First-principles data

formula & symmetry & case & functional & remark & result \\
\hline
gas-phase reaction CH3CHCCCH2 → CH3CCCCH + H2 & - & - & transition-state theory on ωB97M-V//PBE0-D3(BJ) with Lindemann falloff & this method missed its lab check on main-group rates & log10 of the rate constant in s⁻¹ (300 °C, in 100 Pa of N2) -18.6 \\
Y$_{2}$Ni$_{2}$Sn & Immm, No. 71 & r²SCAN geometry, a < b < c setting & DFT (PBEsol) & - & ballistic conductance per area (across the (001) plane) 0.506 ×10¹⁵ S/m²; ballistic conductance per area (across the (100) plane) 0.520 ×10¹⁵ S/m²; ballistic conductance per area (across the (010) plane) 0.436 ×10¹⁵ S/m²; ballistic conductance per area (across the (110) plane) 0.494 ×10¹⁵ S/m²; ballistic conductance per area (across the (101) plane) 0.530 ×10¹⁵ S/m²; ballistic conductance per area (across the (011) plane) 0.459 ×10¹⁵ S/m² \\
CCHCHCHCC + O → CCCHCHCC + OH reaction with all species adsorbed on Mo(111) & - & - & optB88-vdW//rev-vdW-DF2 & the same calculation in rev-vdW-DF2 missed its lab check & activation barrier from the separately adsorbed reactants 1.52 eV \\
wurtzite GaN with 33.3% La on the cation sublattice & - & (0001) thin film under +2% biaxial strain, one quasirandom Ga$_{32}$La$_{16}$N$_{48}$ supercell, monodomain state & DFT (PBEsol) & not checked against measurements; functionals disagree widely & piezoelectric constant e33 1.71 C/m² \\
one Mn atom on free-standing monolayer 1H-MoSe2 with one Mo vacancy & - & - & r2SCAN+rVV10 & not checked against measurements; the atom falls into the opening, which then holds it; leaving the opening costs more & barrier to pass through the sheet from where it lands 0.00 eV \\
interstitial O in amorphous In-Zn oxide (In:Zn = 1:1) & - & at a site where it rests at charge 0 as a peroxide ion, with O bonded to In at 2.16 Å, In at 2.16 Å, and O bonded to Zn at 2.01 Å, In at 2.23 Å, Fermi level at the conduction band minimum, against ½O2 & DFT (r2SCAN) & a learned potential made the glass; not checked against measurements, and a related check on crystals missed; one site in one model & formation energy (charge 0) 0.50 eV; formation energy (charge -2) -0.29 eV \\
interstitial O in amorphous InGaZnO4 of low density (4.75 g/cm³) & - & at a site where it rests at charge 0 as a peroxide ion, with O bonded to Ga at 1.84 Å, and O bonded to Zn at 1.90 Å, In at 2.18 Å, Fermi level at the conduction band minimum, against ½O2 & DFT (r2SCAN) & a learned potential made the glass; not checked against measurements, and a related check on crystals missed; one site in one model & formation energy (charge 0) 0.64 eV; formation energy (charge -2) -1.03 eV \\
gas-phase dissociation TaCl3(OtBu)⁻ → TaCl2(OtBu) + Cl⁻ & - & - & ωB97M-V//ωB97X-D3(BJ) & not checked against measurements; spin-contaminated & dissociation energy at 0 K 2.22 eV \\
clean Cu(100) & - & ordered monolayer of the thiol C12H10S (R-SH → RS* + ½ H2, R = biphenyl-4-yl), surface density 4.51 molecules per nm², 2 in each cell & rev-vdW-DF2 & this kind of calculation missed its lab check; without the metal adatoms that real thiolates bind & monolayer thickness (from the uncoated surface's top atom to the molecules', not counting H) 9.9 Å \\
the 180° domain wall on (31-40) in wurtzite AlN & - & an IDB* with a kink every 3½ cells, whose step moves those kinks, at +2% biaxial strain across the polar axis & r2SCAN+rVV10 & this method missed its lab check & expansion across the wall 4 pm \\
Cl on O's site in amorphous In-Ga-Zn oxide (In:Ga:Zn = 1:4:1) & - & at an O site originally bonded to Ga at 1.88 Å, Ga at 1.89 Å, Ga at 2.00 Å & DFT (r2SCAN) & a learned potential made the glass; not checked against measurements; one site in one model; may include the glass's own relaxation; the ion has left its site, so it's more like an interstitial near a neutral vacancy; includes a lasting rearrangement of the glass & transition level below conduction band (+1/-1) -0.34 eV \\
gas-phase reaction SbI3 + HF → SbFI2 + HI & - & - & CCSD(T)//PBE0-D3(BJ) & not checked against measurements; the barrier from the reactants' complex may be much higher & activation enthalpy at 298 K (one step, from separated reactants) 80.6 kJ/mol \\
5-layer stack of WS2 in AbA BaB CbC BcB CbC stacking & - & stacking listed bottom to top, anions in uppercase & DFT-LDA & not checked against measurements & lattice constant (fixed at the lone layer's) 3.131 Å; electrostatic potential step (vacuum above minus below) 79.0 mV; out-of-plane 2D polarization (positive upward) 0.699 pC/m \\
H-terminated Si(100)-(2×1) (one H per dimer atom) & - & O atom (in CO2; bonded to C) of reacted CO2 (inserted into a surface Si-Si bond), θ = 0.85 nm⁻² & r2SCAN ΔSCF on r2SCAN+rVV10 geometries & not checked against measurements; other products may be lower; less sure, as electrons probably drifted into a level that the hole pulls down & core-level O 1s binding-energy shift (relative to O bonded to C in gaseous CO2) -5.76 eV; final-state (screening) part of the O 1s shift (relative to O bonded to C in gaseous CO2) -3.43 eV \\
amorphous Al2O3 with 7.2 OH per nm² & - & surface Al atom (bonded to 5 O, and to O of the adsorbate; 2.0 Å below the adsorbate-free surface's top heavy atom) beside intact adsorbed SiMe3(OH), coverage 0.90 per nm² & r2SCAN ΔSCF on r2SCAN+rVV10 geometries & its lab check passed, but had no case like this; one small patch, and a learned potential made the glass; the surface is metastable, as it has a lower form & core-level Al 2p3/2 binding-energy shift (relative to the substrate's own line) 0.79 eV; initial-state part of the Al 2p3/2 shift (relative to the substrate's own line) 0.66 eV; final-state (screening) part of the Al 2p3/2 shift (relative to the substrate's own line) 0.13 eV \\
Ga-doped In$_{2}$O$_{3}$ (Ia-3, 9.5×10²⁰ cm⁻³, 3.12% of In sites substituted) & - & ordered neutral dopants, site CN = 6 (O neighbors), undoped-host lattice (r2SCAN), site sym. -3, w/o SOC & HSE06 on r2SCAN geometries & not checked against measurements; another form is close in energy, and other methods may prefer it & band velocity relative to the undoped band's (corrected for the array's band folding, conduction band, at the level that one electron per dopant would reach) 1; spectral weight kept by the unfolded band (conduction band, at the level that one electron per dopant would reach) 100 %; share of the band on Ga (conduction band, at the level that one electron per dopant would reach) 1.4 %; share of the band on the replaced atom before doping (conduction band, at the level that one electron per dopant would reach) 1.7 % \\
antiphase boundary on (0 1 1) with displacement vector 1/2[1 0 0] in fluorite PtAl2 & - & - & RPBE & not checked against measurements & antiphase boundary energy 0.449 J/m² \\
gaseous SiHF2Cl & - & name: chlorodifluorosilane & PBE0-D3(BJ)//ωB97X-D3(BJ) & this method's mean absolute error is over its lab check's limit; the ion is at best metastable & adiabatic electron affinity -0.03 eV \\
monoclinic zirconia & P2$_{1}$/c, No. 14 & (H$_{i}$–Al$_{Zr}$) defect complex, global-minimum configuration found for each charge state & hybrid DFT (HSE06) & not checked against measurements & relaxation volume (charge 0) -2.3 Å³; slope of the formation energy with tensile biaxial strain in the (001) plane (charge 0) 154 meV/%; slope of the formation energy with tensile strain under uniaxial stress along [100] (charge 0) 9 meV/% \\
Pca2₁ ZrO$_{2}$ with 3.12% Zn on cation sites, compensated by vacancies on 1.56% of O sites & - & zero external stress, random alloy modelled by one Zr$_{31}$ZnO$_{63}$ SQS & r2SCAN+rVV10 & - & density 5.970 g/cm³; effective polar phonon frequency 302 cm-1 \\
amorphous WO3 with 4.1 OH per nm² (a model of tungsten's native oxide) & - & pyridine adsorbed, 1.46 nm² cell, gas at 10 Pa & transition-state theory on HSE06-D3(BJ)//r2SCAN+rVV10 & not checked against measurements; one patch of a glass that a learned potential made & log10 of the equilibrium fractional coverage by the intact molecule, ignoring reactions (250 °C) -2.5 \\
5-atom copper cluster adsorbed on θ-TaN(0001) whose next N sites are all filled by NH & - & non-reacted adsorption configuration & DFT (PBEsol) & the same calculation in r2SCAN+rVV10 missed its lab check; a lower flat form between the capping groups may have been missed; an idealized termination & energy of the heaped or upright form less the flat-lying form -1.70 eV \\
HfO$_{2}$ on (001) silicon & - & mean line of the regular Si atoms inside the Si in a stack & PBEsol ΔSCF on HSE06 geometries & one small model of the interface & core-level Si 2p binding energy (from the valence band maximum of Si, calibrated to one measured line) 99.63 eV \\
amorphous In-Ga-Zn-O (In:Ga:Zn = 10:1:1) & - & O atom (bonded to 2 In and 1 Ga; 3.00 Å from the defect) at an O vacancy (charge +2; the missing O was bonded to 3 In; nearest metals In at 2.3 Å, In at 2.5 Å, In at 3.0 Å, In at 3.2 Å and In at 3.5 Å) & HSE06 on r2SCAN geometries & such values missed their lab check; a learned potential made the glass & quadrupole coupling C_Q of ¹⁷O 5.73 MHz \\